{"formula": "AlYGeO₅", "sg": "Pbam", "case": "Cd on the Al site (Cd_Al), 1 of 4 replaced", "xc": "HSE06 hybrid DFT", "remark": "doubtful: a hybrid seldom loses a moment, so this one has probably kept a false state from its start", "calculated widest gap near the Fermi level [eV]": 4.311, "calculated gap between filled and empty levels [eV]": 0.000, "net spin moment of the cell [μB]": 0.000, "largest spin moment on one atom [μB]": 0.000}
{"formula": "PbP₂O₆", "sg": "P2₁/c", "xc": "DD-r2SCANH", "calculated widest gap near the Fermi level [eV]": 7.523, "calculated gap between filled and empty levels [eV]": 7.523}
{"formula": "TlPbBr3", "sg": "Cmcm", "xc": "BLYP", "calculated widest gap near the Fermi level [eV]": 2.527, "calculated gap between filled and empty levels [eV]": 2.527}
{"formula": "BaHBr₂", "sg": "P2/m", "case": "neutral Br vacancy (V_Br) (14-fold site), 32-atom host supercell", "xc": "r2SCAN meta-GGA", "calculated widest gap near the Fermi level [eV]": 3.828, "calculated gap between filled and empty levels [eV]": 0.875}
{"formula": "VTaO₅", "sg": "P4/nmm", "case": "neutral vanadium antisite on the Ta site, 28-atom host supercell", "xc": "DFT (PBEsol)", "calculated widest gap near the Fermi level [eV]": 1.311, "calculated gap between filled and empty levels [eV]": 1.311}
{"formula": "Ta₂O₅", "sg": "Pmmn", "case": "Ce on the Ta site (Ce_Ta), x_Ce = 12.5%", "xc": "DFT (PBEsol)", "remark": "doubtful: the moment doesn't fit the electron count, so bands are partly filled on this k-mesh", "calculated widest gap near the Fermi level [eV]": 1.228, "calculated gap between filled and empty levels [eV]": 0.000, "expt.": "undoped Ta2O5 (phase not stated): band gap 4.2 eV (300 K)"}
{"formula": "Mo₂TlNdO₈", "sg": "P4/nnc", "xc": "HSE06 hybrid DFT", "remark": "doubtful", "calculated widest gap near the Fermi level [eV]": 4.575}
{"formula": "rock-salt ZnO", "sg": "Fm-3m", "xc": "vdW-DF-cx", "calculated widest gap near the Fermi level [eV]": 0.928, "calculated gap between filled and empty levels [eV]": 0.928, "expt.": "ZnO (P63mc): band gap 3.2 eV (bulk)"}